{"compound": "orthorhombic F4 Mg1 Zn1(100) surface", "space_group": "Cmmm", "system": "film thickness 6.7 Å", "method": "GGA-PBEsol", "calculated min. direct gap [eV]": 4.437}
{"compound": "HfO2", "system": "(100) film, about 10 Å thick, with Se for the outermost O", "method": "LAK", "EA [eV]": 4.7}
{"compound": "alpha-gallium germanium telluride", "system": "free-standing 2D crystal, 1-layer slab", "method": "DFT-LDA", "energy of cleavage [J/m2]": 0.2}
{"compound": "rhombohedral Al2 C1 S1(11-20) surface", "space_group": "R3m", "system": "film thickness 3.5 Å", "method": "HSEsol", "valence band maximum below the vacuum level [eV]": 5.5}
{"compound": "monoclinic lithium nickel oxide(100) surface", "space_group": "C2/m", "system": "film thickness 9.6 Å", "method": "GGA-PBE", "net spin moment [μB/atom]": 0.3}
{"compound": "cubic Br1 Cl1 Na6 O2", "space_group": "Fm-3m", "method": "GGA-PBEsol", "calculated largest energy gap near the Fermi level [eV]": 1.990, "calculated E_LUMO − E_HOMO [eV]": 1.990}
{"compound": "hexagonal vanadium monoselenide(11-20) surface", "space_group": "P63/mmc", "system": "film thickness 5.5 Å", "method": "HSE03", "remark": "not the ground state", "calculated energy band gap [eV]": 0.0}
{"compound": "tetragonal N1 Zr2", "space_group": "P42/mnm", "system": "carbon on the nitrogen site (CN), 1 out of 8", "method": "GGA-PBEsol", "substitution energy [eV]": 2.2}